Calculated properties

With LAK on r2SCAN geometries, we obtain for a Zn atom (bonded to 4 O; 3.37 Å from the defect) at an O vacancy with two H 3.4 and 5.8 Å away (charge +2; as one H on metal and a hydroxyl; the missing O was bonded to 2 Ga and 1 Zn; the metals nearest to the vacant site are Ga at 1.7 Å, Ga at 2.0 Å, Zn at 2.2 Å, Ga at 3.3 Å and Zn at 3.4 Å) in amorphous Ga-Zn oxide (Ga:Zn = 2:1) (remark: such values missed their lab check; a learned potential made the glass; includes a lasting rearrangement of the glass) a quadrupole coupling C_Q of ⁶⁷Zn of -24.4 MHz.